Simulation summary

formula, measured, method, remark, result
Sr3GaN3(0001) with an Au(111) overlayer, -, r2SCAN+rVV10, this method failed a lab check: work of separation, W_sep 1.32 J/m²
P2/c MgWO4(010) on Pbcn MgNb2O6(010), -, r2SCAN+rVV10, -, W_sep 1.99 J/m²; smallest cross-interface atomic separation 2.07 Å; dipole-induced potential shift at the interface -0.961 eV
CaSe(100) with a Pt(100) overlayer, -, r2SCAN+rVV10, this method failed a lab check: work of separation, W_sep 1.76 J/m²
Si(100) with a La2BiO2(101) overlayer, -, r2SCAN+rVV10, this method failed a lab check: work of separation, W_sep 1.70 J/m²
hexagonal GaN(10-10) with a Ta2Se3(10-1) overlayer, -, r2SCAN+rVV10, this method failed a lab check: work of separation, W_sep 0.567 J/m²
InF3(10-14) with a Ni2Si(001) overlayer, -, r2SCAN+rVV10, this method failed a lab check: work of separation, W_sep 1.95 J/m²
"NaF(100) with a K(110) overlayer, coincidence cell 2", -, r2SCAN+rVV10, this method failed a lab check: work of separation, W_sep 0.103 J/m²
ScPO4(100) with a Ca3AsN(110) overlayer, -, r2SCAN+rVV10, -, W_sep 0.880 J/m²; smallest cross-interface atomic separation 2.41 Å; dipole-induced potential shift at the interface -1.07 eV
hexagonal GaN(10-10) with a monoclinic BiVO4(11-1) overlayer, -, r2SCAN+rVV10, -, W_sep 1.06 J/m²; smallest cross-interface atomic separation 1.89 Å; dipole-induced potential shift at the interface -0.534 eV
InGaO3(11-20) with a SnF4(001) overlayer, -, r2SCAN+rVV10, -, W_sep 0.368 J/m²; smallest cross-interface atomic separation 2.25 Å; dipole-induced potential shift at the interface 0.860 eV
AlGaAs2(001) [zincblende (100)] with a KF(100) overlayer, -, r2SCAN+rVV10, -, W_sep 0.422 J/m²; smallest cross-interface atomic separation 1.93 Å; dipole-induced potential shift at the interface -1.54 eV
"ZnP2(001) with a SrO(100) overlayer, coincidence cell 2", -, r2SCAN+rVV10, -, W_sep 0.567 J/m²; smallest cross-interface atomic separation 1.94 Å; dipole-induced potential shift at the interface -1.76 eV
CaO(100) with a LiCl(100) overlayer, -, r2SCAN+rVV10, -, W_sep 0.344 J/m²; smallest cross-interface atomic separation 1.92 Å; dipole-induced potential shift at the interface 0.995 eV
CuGaS2(103) with a Sr2Ge(100) overlayer, -, r2SCAN+rVV10, -, W_sep 1.60 J/m²; smallest cross-interface atomic separation 2.25 Å; dipole-induced potential shift at the interface -3.06 eV
2L-FeTe, -, r2SCAN+rVV10, this method failed a lab check: work of separation, work of separation W_sep 0.348 J/m²
Ni(001) coating on InTaO4(010), -, r2SCAN+rVV10, this method failed a lab check: a work of adhesion's change between two substrates, W_sep 1.85 J/m²; W_ad (capped at 2γ_metal) 1.85 J/m²; θ_c 111 degrees
Ni(001) coating on MgO(110), "Ni on MgO: work of adhesion 0.788 J/m² (liquid metal, sessile drop)", r2SCAN+rVV10, this method failed a lab check: a work of adhesion's change between two substrates, W_sep 2.37 J/m²; W_ad (capped at 2γ_metal) 2.37 J/m²; θ_c 101 degrees
K2MgH4(001) with a KZnF3(100) overlayer, -, r2SCAN+rVV10, -, W_sep 1.59 J/m²; smallest cross-interface atomic separation 1.74 Å; dipole-induced potential shift at the interface 2.52 eV
Cu2HgSiTe4(001) with a HfS2(0001) overlayer, -, r2SCAN+rVV10, -, W_sep 0.342 J/m²; smallest cross-interface atomic separation 2.30 Å; dipole-induced potential shift at the interface 0.631 eV
"rhombohedral BaTiO3(11-20) with a NaCl(110) overlayer, coincidence cell 2", -, r2SCAN+rVV10, -, W_sep 0.920 J/m²; smallest cross-interface atomic separation 2.13 Å; dipole-induced potential shift at the interface -1.08 eV
Fm-3m AcH2(110) on Pm-3m KZnF3(110), -, r2SCAN+rVV10, this method failed a lab check: work of separation, W_sep 0.908 J/m²
Fm-3m K2SiF6(111) on Pnna BiNbO4(010), -, r2SCAN+rVV10, -, W_sep 0.341 J/m²; smallest cross-interface atomic separation 2.70 Å; dipole-induced potential shift at the interface 0.304 eV
"MgO(100) with a PtSb(10-11) overlayer, coincidence cell 2", -, r2SCAN+rVV10, this method failed a lab check: work of separation, W_sep 0.879 J/m²
"Sr2TiO4(001) with a SrTiO3(100) overlayer, coincidence cell 2", -, r2SCAN+rVV10, -, W_sep 1.20 J/m²; smallest cross-interface atomic separation 1.84 Å; dipole-induced potential shift at the interface 2.56 eV
YF3(010) with a NaF(100) overlayer, -, r2SCAN+rVV10, -, W_sep 0.453 J/m²; smallest cross-interface atomic separation 2.18 Å; dipole-induced potential shift at the interface -1.63 eV
P-3m1 MgCl2(0001) on R-3m AgScO2(01-12), -, r2SCAN+rVV10, -, W_sep 0.306 J/m²; smallest cross-interface atomic separation 3.07 Å; dipole-induced potential shift at the interface -0.392 eV
BaNiO3(10-10) with an Al(111) overlayer, -, r2SCAN+rVV10, this method failed a lab check: work of separation, W_sep 1.26 J/m²
F-43m BN(100) on Pnma CsPbBr3(010), -, r2SCAN+rVV10, -, W_sep 0.546 J/m²; smallest cross-interface atomic separation 2.13 Å; dipole-induced potential shift at the interface -0.0264 eV
Fm-3m Cu(100) on Pm-3m HoMg(100), -, r2SCAN+rVV10, -, W_sep 2.80 J/m²; smallest cross-interface atomic separation 2.57 Å; work function of Cu minus that of HoMg 1.54 eV
R-3m CdCl2(0001) on F-43m BeTe(110), -, r2SCAN+rVV10, -, W_sep 0.149 J/m²; smallest cross-interface atomic separation 3.62 Å; dipole-induced potential shift at the interface 0.0235 eV
AlSb(110) with a Xe(110) overlayer, -, r2SCAN+rVV10, -, W_sep 0.193 J/m²; smallest cross-interface atomic separation 3.63 Å; dipole-induced potential shift at the interface -0.490 eV
Ho2O2Se(01-11) with an AlP(110) overlayer, -, r2SCAN+rVV10, -, W_sep 1.06 J/m²; smallest cross-interface atomic separation 1.84 Å; dipole-induced potential shift at the interface 1.60 eV